| Compound | Symmetry | Functional | Remark | Result |
|---|---|---|---|---|
| C10H12ClNO3 | P21 | r²SCAN+rVV10 | - | elastic shear modulus 7.0 GPa; Young's modulus 18.2 GPa; Poisson ratio 0.30; theoretical density 1.56 g/cm^3; inverse volume compressibility 13.9 GPa; universal anisotropy index (5G_V/GR + KV/KR − 6) 2.9 |
| tetragonal In5CoDy | P4/mmm, tetragonal | r²SCAN | - | minimum cobalt–indium bond distance d_min 2.68 Å; minimum dysprosium–indium bond distance d_min 3.21 Å |
| monoclinic Pt3Ir2Ni4 | C2/m, monoclinic | r²SCAN | - | N(EF) including spin-orbit coupling 1.01 per eV per atom; atomization energy per atom with SOC 5.19 eV per atom |
| Sr3SnS4 | I4/mmm | HSE06 | - | calculated Eg (direct) 1.46 eV; calculated Eg^SOC 1.31 eV; calculated smallest direct gap including spin–orbit coupling (SOC) 1.34 eV |
| monoclinic ZnFe4Ge | C2/m, monoclinic | r²SCAN | - | plasma energy 5.29 eV; RMS Fermi velocity 6.74 ×10⁵ m/s; resistivity–mean free path product (ρλ) 13.1 ×10⁻¹⁶ Ω m²; minimum plasma frequency 4.81 eV; maximum plasma frequency 5.76 eV; ρ0λ along the best axis 11.7 ×10⁻¹⁶ Ω m² |
| trigonal ZnCa3Ge5O14 | P321, trigonal | r²SCAN | - | magnitude of the Zn quadrupole coupling constant 7.38 MHz; position of the highest-frequency peak in the zinc NQR spectrum 2.21 MHz |
| hexagonal NbZr2B6 | P6/mmm, hexagonal | r²SCAN | - | Re(ε) at 633 nm 1.9; dielectric loss factor ε″ at 633 nm wavelength 17 |
| monoclinic InBi2S4F | C2/m, monoclinic | r²SCAN | elastically unstable | theoretical density 6.03 g/cm^3 |
| orthorhombic CuAsSe | Pnma, orthorhombic | r²SCAN | - | Se 4p-band center vs. EF (occupied states) -4.18 eV |
| rhombohedral ZnCo4Hf3 | R-3m, rhombohedral | r²SCAN | - | Re(ε) at 633 nm 9.2; dielectric loss factor ε″ at 633 nm wavelength 18 |
| Ca2Te3O8 | P-1 | HSE06 | - | calculated VBM–CBM gap 4.34 eV |
| Mg2TiCo5B2 | P4/mbm | r²SCAN | - | reflectance at 450 nm 46 %; reflectance at 550 nm 54 %; reflectance at 633 nm 52 %; reflectance at 650 nm 51 % |
| cubic FeMoNbTa | F-43m, cubic | r²SCAN | - | absorption cross section per particle volume (C_abs/V) for a small sphere immersed in water, 400 to 700 nm 8.8 μm²/μm³; absorption cross section per particle volume (C_abs/V) for a small sphere immersed in water, 700 to 1350 nm 2.9 μm²/μm³ |
| telluronevskite (Bi3TeSe2) | P-3m1 | r²SCAN+rVV10 | - | electron occupation of the 6s subshell per bismuth atom 1.9; Bi 6s-band center vs. EF (occupied states) -11.05 eV; electron occupation of the 6p subshell per bismuth atom 2.7; electron occupation of the 5s subshell per tellurium atom 1.8; Te 5s-band center vs. EF (occupied states) -11.51 eV; electron occupation of the 5p subshell per tellurium atom 4.5 |
| triclinic C3H10N10O2 | P-1, triclinic | r²SCAN + spin-orbit coupling | - | valence-band spin-splitting energy 0.00 meV; linear spin-splitting coefficient for holes 0.00 eV Å; spin splitting ΔCB 0.00 meV; conduction-band spin-splitting coefficient α 0.00 eV Å |
| orthorhombic Cu5RuSc6 | Cmmm, orthorhombic | r²SCAN | - | imaginary part of the interband dielectric function at 3 eV 8.5; imaginary part of the interband dielectric function at 5 eV 8.4 |
| orthorhombic Au3Pd2Ca8 | Cmmm, orthorhombic | r²SCAN | - | ΔEf -0.61 eV per atom |
| monoclinic NpAcK2Te4 | P2/m, monoclinic | HSE06 | - | calculated Eg (direct) 1.97 eV |
| tetragonal Ga2Ni9Ti | P4/mmm, tetragonal | r²SCAN | metallic, and in good metals electrons carry most of the heat | bulk-to-shear modulus ratio 2.15; longitudinal sound velocity 6.16 km/s; shear wave velocity 3.30 km/s; Debye-averaged speed of sound 3.68 km/s; characteristic Debye temperature Θ 491 K; theoretical minimum κL 1.4 W/m-K |
| trigonal SnCrInCl6 | P312, trigonal | r²SCAN+U+rVV10 | - | magnitude of the Cl quadrupole coupling constant 19.6 MHz; position of the highest-frequency peak in the chlorine NQR spectrum 11.3 MHz |
| tetragonal ZnCo2Ti3 | P4/mmm, tetragonal | r²SCAN | - | calculated VBM–CBM gap 0.00 eV |
| tetragonal AuPO4 | I-4, tetragonal | r²SCAN | - | hole eff. mass (ab plane) 4.0 m0; hole mass parallel to the c-axis 5.4 m0 |
| rhombohedral Fe3VHf2 | R-3m, rhombohedral | r²SCAN | - | volume scaling exponent of the magnetic moment 2.01; inverse volume compressibility 135 GPa |
| triclinic C10H10BrNS | P-1, triclinic | r²SCAN+rVV10 | - | first-order pressure coefficient of the electronic gap 102 meV/GPa; calculated ∂Eg/∂(ln V) -1.20 eV; calculated direct-gap volume deformation potential aV -1.25 eV; inverse volume compressibility 11.8 GPa |
| triclinic C24H30N6O6S4 | P-1, triclinic | r²SCAN+rVV10 shifted to the HSE06 gap | - | n(0) 1.77; high-frequency dielectric constant ε∞ 3.13; index of refraction n for 589 nm light 1.83; long-wavelength birefringence 0.243; birefringence (λ = 589 nm) 0.309; νd 16 |
| triclinic C5H6N2O2S | P-1, triclinic | r²SCAN + spin-orbit coupling | - | SOC-corrected r2SCAN band gap 2.68 eV |
| C5H9N2O8Yb | C2221 | r²SCAN+rVV10 | - | bulk-to-shear modulus ratio 3.06; longitudinal sound velocity 5.05 km/s; shear wave velocity 2.41 km/s; Debye-averaged speed of sound 2.71 km/s; characteristic Debye temperature Θ 375 K; theoretical minimum κL 1.2 W/m-K |
| monoclinic RuNaCsCl6 | C2, monoclinic | r²SCAN+rVV10 | - | electron occupation of the 5p subshell per cesium atom 6.0; DOS-weighted average of E − E_VBM over occupied Cs 5p states -7.28 eV; electron occupation of the 4d subshell per ruthenium atom 6.2; DOS-weighted average of E − E_VBM over occupied Ru 4d states -3.44 eV; electron occupation of the 3p subshell per chlorine atom 5.5; DOS-weighted average of E − E_VBM over occupied Cl 3p states -2.59 eV |
| orthorhombic AuPd5 | Cmmm, orthorhombic | r²SCAN | - | elastic tensor component C44 67.6 GPa; elastic tensor component C55 71.5 GPa; elastic tensor component C66 71.7 GPa |
| orthorhombic SnGa6Mg2 | Imm2, orthorhombic | r²SCAN | - | imaginary part of the interband dielectric function at 3 eV 15; imaginary part of the interband dielectric function at 5 eV 3.3 |
| monoclinic AlZn6Ag3 | P21/m, monoclinic | r²SCAN | - | ΔEf -0.03 eV per atom |
| rhombohedral AuPt2PdMg4 | R-3m, rhombohedral | r²SCAN | - | plasma energy 7.23 eV; RMS Fermi velocity 10.1 ×10⁵ m/s; resistivity–mean free path product (ρλ) 9.78 ×10⁻¹⁶ Ω m²; minimum plasma frequency 7.10 eV; maximum plasma frequency 7.30 eV; ρ0λ along the best axis 9.61 ×10⁻¹⁶ Ω m² |